Computed values

An In substitutional on Hf next to a H interstitial defect in monoclinic hafnium oxide in #14 (net spin 0 μB at charge 0 and 1 μB at charge -1) was studied in r²SCAN (remark: one charge is never the lowest (negative U); one charge would lose its carrier to a band), where its configuration coordinate displacement ΔQ for the 0/-1 transition equals 2.01 amu^½ Å and its maximum ionic displacement between the 0 and -1 charge states equals 0.17 angstrom.